Calculated properties

gaseous BrF5, name: bromine pentafluoride by ωB97X-D3(BJ) → shortest Br-F distance (center to ligand) 1.706 Å, longest Br-F distance (center to ligand) 1.763 Å, smallest F-Br-F angle 84 degrees, largest F-Br-F angle 169 degrees